Simulation summary

Formula & Symmetry & System & Functional & Remark & Result & experimental value \\
\hline
InAlPAs & R3m, rhombohedral & [11̄00], [0001] shear strain component = +6.75% & GGA-PBE & - & lowest optical phonon frequency at Γ (imaginary shown as negative) 67.32 cm^-1 & - \\
AuInS₂ & P3m1, trigonal & - & MACE-MPA-0 (machine-learned potential) & - & lowest optical phonon frequency at Γ (imaginary shown as negative) 16.45 cm^-1 & - \\
LiMgNdHg & F4̄3m, cubic & - & PET-OMat-S (machine-learned potential) & not the ground state & lowest optical phonon frequency at Γ (imaginary shown as negative) 84.50 cm^-1 & - \\
Ti₂SiGe & P2/m, monoclinic & - & GGA-PBE & - & lowest optical phonon frequency at Γ (imaginary shown as negative) 88.66 cm^-1 & - \\
TaNbP₂ & Imm2, orthorhombic & [100] axis strained uniaxially by -0.5% & GGA-PBEsol & doubtful: the k-mesh, or the interpolation on it, may be too coarse & lowest optical phonon frequency at Γ (imaginary shown as negative) 162.2 cm^-1 & - \\
TiTa₂W₂Cr & C2/m, monoclinic & - & GGA-PBEsol & - & lowest optical phonon frequency at Γ (imaginary shown as negative) 116.8 cm^-1 & - \\
zinc-blende ZnS & F4̄3m, cubic & under biaxial strain of +3% in the (001) plane & PET-OMat-S (machine-learned potential) & - & lowest optical phonon frequency at Γ (imaginary shown as negative) 245.1 cm^-1 & - \\
CdZn2S3 & P3m1 & +2.4% biaxial strain in the (0001) plane & GGA-PBE & - & lowest optical phonon frequency at Γ (imaginary shown as negative) 45.92 cm^-1; relative permittivity ε_r (electronic contribution, averaged over directions) 6.134; directionally averaged long-wavelength refractive index 2.477 & - \\
Nb₂S₅ & Cmmm, orthorhombic & - & PET-MAD-S 1.6 (machine-learned potential) & - & lowest optical phonon frequency at Γ (imaginary shown as negative) -237.0 cm^-1 & - \\
Sr3Si2P4 & C2/c & - & GGA-PBEsol & - & lowest optical phonon frequency at Γ (imaginary shown as negative) 67.39 cm^-1 & - \\
SiGe & Pmma, orthorhombic & under biaxial strain of +3% in the (010) plane & MACE-MPA-0 (machine-learned potential) & - & lowest optical phonon frequency at Γ (imaginary shown as negative) 109.0 cm^-1 & - \\
Cd2AsCl & R-3m & - & MACE-MPA-0 (machine-learned potential) & - & lowest optical phonon frequency at Γ (imaginary shown as negative) -64.09 cm^-1 & - \\
SnSe & - & sheet, +4.8% biaxial strain in its plane & GGA-PBE & - & lowest optical phonon frequency at Γ (imaginary shown as negative) 48.42 cm^-1 & - \\
Ni₂HgSi & P4/mmm, tetragonal & P = 4 GPa & GGA-PBE & - & lowest optical phonon frequency at Γ (imaginary shown as negative) 67.71 cm^-1 & - \\
Cd₆S₅Se & P3m1, trigonal & - & GGA-PBE & - & lowest optical phonon frequency at Γ (imaginary shown as negative) 24.52 cm^-1 & - \\
As2GaN3 & Pm & - & PET-MAD-S 1.6 (machine-learned potential) & - & lowest optical phonon frequency at Γ (imaginary shown as negative) 75.74 cm^-1 & - \\
SiSe₂ & Ibam, orthorhombic & cell parameters taken from SiS₂ & rev-vdW-DF2 & - & lowest optical phonon frequency at Γ (imaginary shown as negative) 81.04 cm^-1 & - \\
α-YAl₃ & - & under biaxial strain of -1.2% in the (0001) plane & GGA-PBEsol & - & lowest optical phonon frequency at Γ (imaginary shown as negative) 132.0 cm^-1 & - \\
TaMoCo₄Ni₂ & Amm2, orthorhombic & - & EAM (force field) & - & lowest optical phonon frequency at Γ (imaginary shown as negative) 60.91 cm^-1 & - \\
wurtz-stannite Li₂CdSnS₄ & - & under biaxial strain of +1.2% in the (001) plane & r²SCAN & - & lowest optical phonon frequency at Γ (imaginary shown as negative) 43.96 cm^-1; relative permittivity ε_r (electronic contribution, averaged over directions) 4.558; directionally averaged long-wavelength refractive index 2.135 & - \\
cubic SrTiO₃ & - & cell parameters taken from BaTiO₃ & GGA-PBE & - & lowest optical phonon frequency at Γ (imaginary shown as negative) -247.4 cm^-1; relative permittivity ε_r (electronic contribution, averaged over directions) 6.514 & unstrained SrTiO3 (perovskite, Pm-3m): electronic permittivity 5.2 \\
TiNbGe2Si2 & F222 & - & PET-OMAD-S (machine-learned potential) & - & lowest optical phonon frequency at Γ (imaginary shown as negative) 136.6 cm^-1 & - \\
Cd₂Hg₂SSeTe₂ & Pmm2, orthorhombic & - & Stillinger-Weber (force field) & - & lowest optical phonon frequency at Γ (imaginary shown as negative) 51.48 cm^-1 & - \\
Ge7Si & Pmm2 & -1.5% biaxial strain in the (100) plane & GGA-PBEsol & - & lowest optical phonon frequency at Γ (imaginary shown as negative) 66.81 cm^-1 & - \\